- Y8GeSe3S3 (space group R-3m): DFT-r2SCAN bulk modulus 78 GPa